Within HSE06 (partly with r2SCAN force constants) + T-matrix and Boltzmann transport, interstitial Al in zinc-blende BP (F-43m) (charge +2, 1 unpaired electron, no free-carrier scattering, 1e20 defects/cm³) (remark: the same calculation in r2SCAN missed its lab check on dopants that give free carriers; leaves out scattering by the defect's spin or reorientation; from a small supercell, whose images affect the defect strongly; the force constants are rough) is found to have a k$_L$ (T = 300 K, boundary scattering length 20 nm) of 26.0 W/(m·K), a k$_L$ (T = 300 K, boundary scattering length 100 nm) of 57.7 W/(m·K) and a k$_L$ (T = 300 K, boundary scattering length 1000 nm) of 118 W/(m·K).

Within one-shot HSE06 on r2SCAN+rVV10 orbitals and geometries, an unsupported 8-cation-layer slab model of the (110) surface of cubic fluorite CeO$_2$ (Fm-3m) (surface loading of 2 NH$_3$ for every 42 Å² of each face) (remark: this method missed its lab check; sensitive to the arrangement of H; the k-mesh can miss a band edge) is found to have an ionisation potential from the bulk valence band maximum averaged over the two faces of 4.99 eV.